Calculated properties

Within PET-MAD-S 1.6 (machine-learned potential), Cu2IrTa in I4/mmm is found to have a bulk elastic modulus of 207 GPa. Within PET-OMat-S (machine-learned potential), Al2RhZr in Cmcm is found to have a bulk elastic modulus of 130 GPa. Within PET-OMat-S+D3(BJ) (machine-learned potential), Al3GaN3P in Amm2 is found to have a bulk elastic modulus of 146 GPa. In5Ti3 in Pmmm was studied in DFT (PBEsol), where its bulk elastic modulus equals 95 GPa. Within DFT (PBEsol), Mg2Zn2Se3Te in R3m is found to have a bulk elastic modulus of 51 GPa. CGeSi4 in P3m1 was studied in PET-OMAD-S (machine-learned potential), where its bulk elastic modulus equals 99 GPa. B3P2N in P3m1 was studied in PET-OMat-S (machine-learned potential), where its bulk elastic modulus equals 188 GPa. Cu2SrSi in P6_3/mmc was studied in DFT (PBEsol), where its bulk elastic modulus equals 70 GPa. Within hybrid DFT (HSE06), Ti4O in Pm-3m is found to have a bulk elastic modulus of 171 GPa. Within hybrid DFT (HSE06), RuBaAs in P4/nmm is found to have a bulk elastic modulus of 34 GPa. GaIn4PSb4 in R3m was studied in DFT (PBEsol), where its bulk elastic modulus equals 47 GPa. Within rev-vdW-DF2, Cs3Ag2Br in P4/mmm is found to have a bulk elastic modulus of 11 GPa. Within DFT (PBEsol), AlHf2C in R-3m is found to have a bulk elastic modulus of 139 GPa. B2 ZnLu was studied in PET-OMAD-S (machine-learned potential), where its bulk elastic modulus equals 74 GPa. Within MACE-MPA-0 (machine-learned potential), Ti2Sn2Te3SSe4 in P1 is found to have a bulk elastic modulus of 8 GPa. Within MACE-MPA-0 (machine-learned potential), Si3C2Ge in Imm2 is found to have a bulk elastic modulus of 154 GPa. Ru5NbSi4 in P4/mmm was studied in DFT (PBEsol), where its bulk elastic modulus equals 271 GPa. Within DFT (PBEsol), BiMoN3 in Cmcm is found to have a bulk elastic modulus of 107 GPa. Within DFT (PBEsol), AlInSc2N4 in R-3m is found to have a bulk elastic modulus of 213 GPa. Within DFT (r2SCAN), SnInCu in F-43m is found to have a bulk elastic modulus of 73 GPa. Within rVV10, Mg2AsPS6 in R3 is found to have a bulk elastic modulus of 31 GPa. Al2AgNi in Fm-3m was studied in hybrid DFT (HSE06), where its bulk elastic modulus equals 136 GPa. Within MACE-MPA-0 (machine-learned potential), AgSr2LiP2 in P-6m2 is found to have a bulk elastic modulus of 52 GPa. Within PET-OMat-S (machine-learned potential), LiAu3La4 in P4/mmm is found to have a bulk elastic modulus of 44 GPa.